Simulation summary

Crystal & Space group & System & Method & Surface energy [J/m²] \\
\hline
CoSbSe (100) surface & P2/m & - & r2SCAN & 0.6 \\
KNd2CuS4 & Cmcm & (130) surface & r2SCAN+rVV10 & 0.6 \\
Sc5Te2 & Cmcm & (010) surface & r2SCAN+rVV10 & 1.1 \\
DyAuGe (10-13) surface & P63mc & - & r2SCAN & 1.3 \\
CaSc2Au3 & P4/mmm & (110) surface & r2SCAN & 1.0 \\
6-MnP4 & P-1 & (122) surface, no spin & r2SCAN & 1.2 \\
Ti2SnO6 (11-22) surface & P-31m & - & r2SCAN & 1.2 \\
La2Pt3Ge (20-25) surface & R-3m & - & r2SCAN & 0.9 \\
Fe2B2O5 & P-1 & (10-2) surface & r2SCAN+U & 0.4 \\
Hf3P (110) surface & P42/n & - & r2SCAN & 2.0 \\
NiAs-type magnesium telluride (10-12) surface & P63/mmc & - & r2SCAN+rVV10 & 0.6 \\
Sc4Sb3Se & R-3m & (01-15) surface & r2SCAN+rVV10 & 0.9 \\
Zr2V3Si4 (120) surface & Pnma & - & r2SCAN & 2.4 \\
Ca3Au2Bi2 (041) surface & Cmmm & - & r2SCAN+rVV10 & 0.8 \\
cubic AlV2O4 (101) surface & - & - & r2SCAN & 2.2 \\
Zr2CuSi2 (001) surface & C2/m & - & r2SCAN+rVV10 & 2.1 \\